Computed values

Al3 Cu2 Ir1 (space group Cmmm), +2.4% biaxial strain parallel to (001); PET-OMAD-S (machine-learned potential); strain energy 7.038 meV per atom; average in-plane normal stress (+ tensile, − compressive) 3.652 GPa
ordered Ta0.5Nb0.5 (space group Cmmm), keeping the TaMo lattice; PBEsol; minimum optical phonon frequency ω_min at the Γ point (imaginary modes negative) 125.7 cm⁻¹
GaSbSTe2, sheet; r2SCAN; calculated bandgap energy 0.41 eV
Co1 Ir1 Ni2 Si4 (space group Pm), -3% biaxial strain parallel to (001); r2SCAN; N(E) within ~0.2 eV of EF 0.326 states/eV per atom
ordered GaP0.5Sb0.5 (space group Cm), keeping the In2PSb lattice; LDA; mean NN distance 2.554 angstrom; average Ga-site bond length (first coordination sphere) 2.791 angstrom
Ti3W3Al2C4 (space group P-3m1); PET-OMat-S (machine-learned potential); formation energy -0.50 eV per atom
Pd1 Pt1 Si2 (space group Pmn2_1), +1% biaxial strain parallel to (010); r2SCAN; N(E) within ~0.2 eV of EF 0.256 states/eV per atom; strain energy 2.832 meV per atom; average in-plane normal stress (+ tensile, − compressive) 3.075 GPa
ScAlN2 (space group C2/m), +0.8% biaxial strain in the (010) plane; PBEsol; cell volume per atom 9.9 Å³/atom
pyrochlore Cd2Ta2O7, ε_[110] = +3%, uniaxial; MACE-MPA-0 (machine-learned potential); strain energy 7.627 meV per atom; stress along the uniaxial loading direction (positive for tension) 6.025 GPa
Ag1 Au6 Rb1 S4 (space group Cm), ε_[010] = -2%, uniaxial; PBE; cell volume per atom 27.6 Å³/atom
Ag1 Ba1 Na1 Se4 Sn1 (space group C2), at 1 GPa; PBE (remark: doubtful); static relative permittivity 13.4
Ag1 Br4 Sc1 (space group P2/m); PBE+D3(BJ) (remark: without LO-TO splitting); highest optical phonon frequency at Γ 261 cm⁻¹